Calculated properties

| compound | case | functional | remark | Fermi contact hyperfine coupling of ⁴⁵Sc [MHz] | b(⁴⁵Sc) (where A∥ = a + 2b) [MHz] |
|---|---|---|---|---|---|
| α-GaN | Sc(Ga)–B(Ga) center, charge +1, spin 1/2, about Cs symmetry, nucleus: Sc with 4 N at 2.05 to 2.16 Å, part of the defect, 3.17 Å from the atom with the most spin | r2SCAN on HSE06 geometries | transition-metal guests' couplings missed their lab check | -0.57 | 0.36 |